DFT results

At the r2SCAN level, SrIrV2O8 (space group P-3m1) shows an E_form of -2.27 eV/atom.
At the r2SCAN+U level, LiCo8O16 (space group P1) shows an E_form of -0.98 eV/atom.
According to r2SCAN+rVV10, Tl3Mg2UTe6 (space group C2/m) has an E_form of -0.72 eV/atom.
At the r2SCAN+rVV10 level, C12H16AgClN4O6 (space group P-421c) shows an E_form of -0.10 eV/atom.
At the r2SCAN level, SrBiNbO6 (space group P-31c) shows an E_form of -2.24 eV/atom.
According to r2SCAN, Sr2Fe2Ge2C (space group C2/m) has an E_form of -0.26 eV/atom.
At the r2SCAN level, Mg3Ni2Cu (space group Cmmm) shows an E_form of -0.07 eV/atom.
According to r2SCAN, KTeF5 (space group Pbcm) has an E_form of -2.58 eV/atom.
At the r2SCAN level, GdHfN2 (space group R-3m) shows an E_form of -1.90 eV/atom.
At the r2SCAN+rVV10 level, NaSr3Br7 (space group Cmcm) shows an E_form of -2.25 eV/atom.
According to r2SCAN+rVV10, indium sesquiselenide (space group C2/m) has an E_form of -0.65 eV/atom. Measurements on In2Se3 (phase not stated) find a formation enthalpy of -82.2 kcal/mol (298 K, combustion calorimetry).
According to r2SCAN, MnRuP (space group P-62m) has an E_form of -0.66 eV/atom.
At the r2SCAN level, BaIr2Si2 (space group Fddd) shows an E_form of -0.89 eV/atom.
According to r2SCAN, Zr3MoCo8 (space group R3m) has an E_form of -0.13 eV/atom.
At the r2SCAN level, CaRh3Si2 (space group P6/mmm) shows an E_form of -0.96 eV/atom.
According to r2SCAN+U, Cu5Cr2O10 (space group P-1) has an E_form of -1.18 eV/atom.
At the r2SCAN level, AlPO4·2H2O (space group P21/c) shows an E_form of -1.97 eV/atom. When AlPO4(H2O)2 (variscite, Pbca) is measured, the formation enthalpy is -2.032 eV/atom.
At the r2SCAN level, Sc3TaIr4 (space group I4/mmm) shows an E_form of -0.93 eV/atom.
According to r2SCAN, AgGaCr2O8·2H2O (space group P-1) has an E_form of -1.45 eV/atom.
At the r2SCAN level, orthorhombic YPdAl shows an E_form of -0.92 eV/atom.
According to r2SCAN+U, CoRuAsO6 (space group P-31c) has an E_form of -1.31 eV/atom.
At the r2SCAN level, MgZn3Ga (space group P2_1/m) shows an E_form of -0.03 eV/atom.
At the r2SCAN+rVV10 level, Sr4BiNTe (space group I4mm) shows an E_form of -1.34 eV/atom.
According to r2SCAN, Nb2CoZn3 (space group P6_3/mmc) has an E_form of -0.15 eV/atom.